DFT results

Zr2CN in No. 166, biaxial ε∥ = +0.5%, (0001) plane by PBE -> relative change in the (0001) interplanar spacing -0.298 %
ordered LiTa0.5Nb0.5O3 in No. 146 by HSE06 -> computed band gap 5.06 eV
AuBr in No. 141, under 6 GPa pressure by AM05 -> computed smallest valence-to-conduction band gap at the same k-point 0.750 eV
ordered Ga0.5Al0.5BN2 in No. 38, uniaxial strain ∥ [100]: -1% by r2SCAN -> volume 8.2 A^3/atom
Ti5CoSb9 in No. 85 by PBE -> a 8.690 Å, unit-cell edge length c 8.377 Å
Sr2AlNbO6 in No. 123 by r2SCAN (remark: doubtful) -> reciprocal of the direction-averaged inverse hole effective mass 1.274 m0
monoclinic GeP by rVV10 -> formation energy -0.02 eV atom⁻¹ [experimental value: formation enthalpy -21 kJ/mol (298.15 K)]
C15 TaV2 in Fd-3m, +3.6% biaxial strain in the (001) plane by PET-OMAD-S (machine-learned potential) -> lowest zone-center optical phonon frequency (negative if imaginary) 133.2 cm-1
MnTe in No. 194 by r2SCAN -> largest atomic spin magnetic moment 4.029 μ_B [experimental value: ordered moment 5 μB (NiAs type, for Mn)]
HfSi3C2Ge2 in No. 156 by LDA -> near-Fermi-level density of states (DOS, window half-width ≈ 0.2 eV) 0.294 states/eV per atom
wolframite-type ScTaO4 by HSE06 -> computed smallest valence-to-conduction band gap at the same k-point 5.834 eV
TiNbCSi in No. 160 by PET-MAD-S 1.6 (machine-learned potential) -> formation energy -0.70 eV atom⁻¹